First-principles data

1. beta-Ga₂O₃, N replacing O neighboring Si replacing Ga, charge 0, at a 4-fold site of O and a 4-fold site of Ga, Cs symmetry: HSE06 at r²SCAN's lattice mean distance from Si to 3 O neighbours (for the defect's Si) 1.669 Å, bond length N-Si (at the defect) 1.710 Å